Compound  Symmetry  System  Method  Remark  Result
B8 BaO  -  under uniaxial strain of +1.2% in the [1-100] direction  WC  -  total energy per atom referenced to zero strain 0.732 meV per atom; uniaxial stress (tension positive) 0.960 GPa
HfCo3Zn2  #123  -  r2SCAN  doubtful  volume 13 Å³ per atom
KMnSe2  I-4m2  on the lattice of KMnTe2  r2SCAN  doubtful: it relaxed to a cell whose proportions differ from the given one's by over 8%  near-Fermi-level density of states (DOS, window half-width ≈ 0.2 eV) 0.510 states/eV per atom; average Fermi velocity 2.842 10⁵ m/s; spin polarisation in the vicinity of the Fermi level 100 %; maximum local spin moment 4.260 Bohr magnetons
Ir5Pt  #123  -  r2SCAN+rVV10  -  near-Fermi-level density of states (DOS, window half-width ≈ 0.4 eV) 0.987 states/eV per atom
LuNi4Ga  #216  -  HSE06  without LO-TO splitting  top zone-centre optical mode 349 cm⁻¹
NaTaF6  #225  -  r2SCAN  doubtful  hole eff. mass (directional harmonic avg.) 5.536 m0
Li3Ga  Fm-3m  -1.2% biaxial strain in the (110) plane  HSE06  -  volume 16 Å³ per atom
NbVO5  #31  +2.4% biaxial (001) strain at constant perpendicular cell length  DSH  -  calculated VBM–CBM gap 4.5 eV
ordered AlAs0.5Sb0.5  #156  at 2 GPa  AM05  -  calculated direct band gap 0.395 eV
TaRhCo4  F-43m  -  HSE06  doubtful: the run may have ended in a false, metastable or unconverged electronic or spin state  frequency of the lowest Γ-point optical mode (negative values denote imaginary frequencies) -276.4 cm⁻¹
Ti2WC2Si  #187  -  r2SCAN+D3(BJ)-ATM  -  ΔH_f -0.7 eV per atom
RhCu2  #139  -  LDA  -  volume 12 Å³ per atom
WSi  #198  -  PET-OMAD-S (machine-learned potential)  without LO-TO splitting  top zone-centre optical mode 443 cm⁻¹
BSiPN4  #146  +4.5% biaxial (10-10) strain at constant perpendicular cell length  r2SCAN  without LO-TO splitting  top zone-centre optical mode 1201 cm⁻¹
W2Cr3Mo  #38  -  MACE-MPA-0 (machine-learned potential)  -  ΔH_f 0.1 eV per atom
Co6Zn3Si2Ge  #65  -  MS2  doubtful: it includes the strain energy of another functional's geometry  mixing energy relative to Co2ZnSi and Co2ZnGe in the P4/mmm structure 8.908 meV per atom